Computed values

At the N12 level, tetragonal BiNNiO (space group P4/nmm, #129) (at 12 GPa) shows a density of states within about 0.2 eV of the Fermi level of 0.261 states/eV per atom.

At the SOGGA11 level, rhombohedral Ca4AgAu2Bi intermetallic (space group R-3m, #166) shows a density of states within about 0.2 eV of the Fermi level of 0.425 states/eV per atom.

At the TPSS level, hexagonal TaNbIr6 intermetallic (space group P-6m2, #187) (+1.5% biaxial strain in the (0001) plane) shows a density of states within about 0.2 eV of the Fermi level of 0.375 states/eV per atom.

According to GGA-PBEsol, orthorhombic hafnium zirconium gallium antimonide (HfZr5GaSb2) (space group Amm2, #38) (-1% biaxial strain in the (001) plane) has a density of states within about 0.2 eV of the Fermi level of 0.337 states/eV per atom, an energy relative to the unstrained cell of 2.919 meV/atom and a mean in-plane stress, positive in tension of -2.216 GPa.

At the r²SCAN level, BaCuZn3 (space group Pm-3m) shows a density of states within about 0.2 eV of the Fermi level of 0.572 states/eV per atom, a shear modulus (Hill average) of 27.33 GPa, a Young's modulus (Hill average) of 69.65 GPa, an elastic constant C11 of 127.3 GPa, an elastic constant C12 of 13.47 GPa and an elastic constant C44 of 15.91 GPa.

At the r²SCAN level, ZrPd5In (space group P4/mmm) shows a density of states within about 0.2 eV of the Fermi level of 0.198 states/eV per atom, a shear modulus (Hill average) of 56.22 GPa, a Young's modulus (Hill average) of 149.3 GPa, an elastic constant C11 of 198.6 GPa, an elastic constant C12 of 119.8 GPa and an elastic constant C13 of 122.3 GPa.

According to GGA-PBEsol, Ni3InSnS2 (space group R-3m) (+0.75% biaxial strain in the (0001) plane) has a density of states within about 0.2 eV of the Fermi level of 0.503 states/eV per atom, an energy relative to the unstrained cell of 0.868 meV/atom and a mean in-plane stress, positive in tension of 1.162 GPa.

At the SCAN+rVV10 level, tetragonal Mg2HfPb intermetallic (space group P4/mmm, #123) shows a density of states within about 0.2 eV of the Fermi level of 0.419 states/eV per atom and a mean Fermi velocity of 6.390 10⁵ m/s.

At the HSE level, monoclinic iron titanium silicide (FeTi2Si2) (space group C2/m, #12) shows a density of states within about 0.2 eV of the Fermi level of 0.259 states/eV per atom.

According to vdW-DF-cx, tetragonal Bi2NbSi2Zr (space group P4mm, #99) (remark: doubtful) has a density of states within about 0.2 eV of the Fermi level of 0.308 states/eV per atom.

According to LDA, IrCuNi2Al4 (space group R-3m) has a density of states within about 0.2 eV of the Fermi level of 0.291 states/eV per atom.

According to GGA-PBEsol, orthorhombic AgSn intermetallic (space group Cmcm, #63) has a density of states within about 0.2 eV of the Fermi level of 0.366 states/eV per atom and a mean Fermi velocity of 10.26 10⁵ m/s.

At the r²SCAN level, LaRu2Si2 (space group I4/mmm) (on the lattice of URu2Si2) shows a density of states within about 0.2 eV of the Fermi level of 0.404 states/eV per atom.

At the r²SCAN level, tetragonal samarium iron carbide (SmFe2C2) (space group I4/mmm, #139) (remark: doubtful: the cells may be in different spin or electronic states, so their differences needn't come from the stated change) shows a density of states within about 0.2 eV of the Fermi level of 1.002 states/eV per atom and a spin polarisation near the Fermi level of 69.99 %.

According to r²SCAN, trigonal silver strontium oxide (Ag2SrO2) (space group P-3m1, #164) has a density of states within about 0.2 eV of the Fermi level of 0.402 states/eV per atom, a shear modulus (Hill average) of 30.68 GPa, a Young's modulus (Hill average) of 83.10 GPa, an elastic constant C11 of 137.6 GPa, an elastic constant C12 of 65.64 GPa and an elastic constant C13 of 84.67 GPa.

At the SOGGA level, La3RuGa2Zn3 (space group P-62m) shows a density of states within about 0.2 eV of the Fermi level of 0.858 states/eV per atom.